Formula	Space group	Case	Functional	Remark	Result
Li3Al2	R-3m	r2SCAN structure	LAK + Boltzmann transport with a constant relaxation time	the same calculation in r2SCAN missed its lab check on Hall coefficients for a constant mean free path	ordinary R_H (B ∥ a, B → 0, 295 K) 1.73 ×10⁻¹⁰ m³/C; ordinary Hall resistivity per unit field ρ_H/B at 295 K for weak B along c (negative for electron-like conduction) 4.21 ×10⁻¹⁰ m³/C; low-field ordinary Hall constant at 295 K, averaged over field directions (positive if hole-like) 2.56 ×10⁻¹⁰ m³/C
YCoC2	Amm2	r2SCAN structure, axes a < b < c	LAK + Boltzmann transport with a constant mean free path	the same calculation in r2SCAN missed its lab check; the mean Hall coefficient's sign depends on the scattering that is assumed	ordinary R_H (B ∥ a, B → 0, 295 K) 7.44 ×10⁻¹⁰ m³/C; ordinary Hall coefficient R_0 at 295 K in a weak field parallel to b (negative for electron-like carriers) 0.739 ×10⁻¹⁰ m³/C; ordinary Hall resistivity per unit field ρ_H/B at 295 K for weak B along c (negative for electron-like conduction) -11.3 ×10⁻¹⁰ m³/C; low-field ordinary Hall constant at 295 K, averaged over field directions (positive if hole-like) -1.04 ×10⁻¹⁰ m³/C
Heusler Ni2NbGa	Fm-3m	r2SCAN structure	r²SCAN+SOC + Boltzmann transport with a constant relaxation time	the same calculation in r2SCAN missed its lab check on Hall coefficients for a constant mean free path; the lattice has imaginary phonons at 295 K in one or more functionals	ordinary R_H at 295 K (low-field limit, negative if electron-like) 1.60 ×10⁻¹⁰ m³/C
hexagonal Laves phase WBe2	-	r2SCAN structure	r²SCAN + Boltzmann transport with a constant relaxation time	this method missed its lab check on Hall coefficients for a constant mean free path; the mean Hall coefficient's sign depends on the scattering that is assumed	ordinary R_H (B ∥ a, B → 0, 295 K) -2.84 ×10⁻¹⁰ m³/C; ordinary Hall resistivity per unit field ρ_H/B at 295 K for weak B along c (negative for electron-like conduction) 1.17 ×10⁻¹⁰ m³/C; low-field ordinary Hall constant at 295 K, averaged over field directions (positive if hole-like) -1.50 ×10⁻¹⁰ m³/C
LiRh2Ge	Fm-3m	r2SCAN structure	PBEsol + Boltzmann transport with a constant mean free path	the same calculation in r2SCAN missed its lab check	ordinary R_H at 295 K (low-field limit, negative if electron-like) 3.00 ×10⁻¹⁰ m³/C
LaPtGe	I41md	r2SCAN structure	PBEsol + Boltzmann transport with a constant relaxation time	the same calculation in r2SCAN missed its lab check on Hall coefficients for a constant mean free path	ordinary R_H (B ∥ a, B → 0, 295 K) 4.47 ×10⁻¹⁰ m³/C; ordinary Hall resistivity per unit field ρ_H/B at 295 K for weak B along c (negative for electron-like conduction) -0.367 ×10⁻¹⁰ m³/C; low-field ordinary Hall constant at 295 K, averaged over field directions (positive if hole-like) 2.86 ×10⁻¹⁰ m³/C
BaPd2As2	P4/mmm	r2SCAN structure	PBEsol + Boltzmann transport with a constant relaxation time	the same calculation in r2SCAN missed its lab check on Hall coefficients for a constant mean free path	ordinary R_H (B ∥ a, B → 0, 295 K) 1.88 ×10⁻¹⁰ m³/C; ordinary Hall resistivity per unit field ρ_H/B at 295 K for weak B along c (negative for electron-like conduction) -1.42 ×10⁻¹⁰ m³/C; low-field ordinary Hall constant at 295 K, averaged over field directions (positive if hole-like) 0.783 ×10⁻¹⁰ m³/C
TiReSi	P-62m	r2SCAN structure	r²SCAN+SOC + Boltzmann transport with a constant relaxation time	the same calculation in r2SCAN missed its lab check on Hall coefficients for a constant mean free path; so anisotropic that a polycrystal's value can lie far from the mean	ordinary R_H (B ∥ a, B → 0, 295 K) 9.17 ×10⁻¹⁰ m³/C; ordinary Hall resistivity per unit field ρ_H/B at 295 K for weak B along c (negative for electron-like conduction) 15.5 ×10⁻¹⁰ m³/C; low-field ordinary Hall constant at 295 K, averaged over field directions (positive if hole-like) 11.3 ×10⁻¹⁰ m³/C
β-calcium	-	r2SCAN structure	LAK + Boltzmann transport with a constant relaxation time	the same calculation in r2SCAN missed its lab check on Hall coefficients for a constant mean free path; the lattice has imaginary phonons at 295 K in one or more functionals	ordinary R_H at 295 K (low-field limit, negative if electron-like) -1.35 ×10⁻¹⁰ m³/C
NiRhAs	P4/nmm	r2SCAN structure	LAK + Boltzmann transport with a constant mean free path	the same calculation in r2SCAN missed its lab check	ordinary R_H (B ∥ a, B → 0, 295 K) -4.41 ×10⁻¹⁰ m³/C; ordinary Hall resistivity per unit field ρ_H/B at 295 K for weak B along c (negative for electron-like conduction) 0.843 ×10⁻¹⁰ m³/C; low-field ordinary Hall constant at 295 K, averaged over field directions (positive if hole-like) -2.66 ×10⁻¹⁰ m³/C
SrAu5	P6/mmm	r2SCAN structure	r²SCAN+SOC + Boltzmann transport with a constant relaxation time	the same calculation in r2SCAN missed its lab check on Hall coefficients for a constant mean free path	ordinary R_H (B ∥ a, B → 0, 295 K) -0.407 ×10⁻¹⁰ m³/C; ordinary Hall resistivity per unit field ρ_H/B at 295 K for weak B along c (negative for electron-like conduction) -3.54 ×10⁻¹⁰ m³/C; low-field ordinary Hall constant at 295 K, averaged over field directions (positive if hole-like) -1.45 ×10⁻¹⁰ m³/C
Li9Al4	C2/m	r2SCAN structure, axes b < c < a	r²SCAN + Boltzmann transport with a constant relaxation time	this method missed its lab check on Hall coefficients for a constant mean free path; a component's sign depends on the scattering that is assumed	low-field ordinary Hall constant at 295 K, averaged over field directions (positive if hole-like) -0.254 ×10⁻¹⁰ m³/C